{"formula": "Ti3CN2", "sg": "C2/m, monoclinic", "case": "atomic ordering with Immm symmetry", "xc": "PET-OMAD-S (machine-learned potential)", "energy difference ΔE with respect to the C2/c ordered configuration [meV/atom]": 0.553}
{"formula": "full-Heusler NbFe2Al", "sg": "Fm-3m, cubic", "case": "+0.75% biaxial strain parallel to (001)", "xc": "DFT (PBEsol)", "wavenumber of the lowest-lying optical phonon at the Brillouin zone centre (negative if imaginary) [1/cm]": 228.7}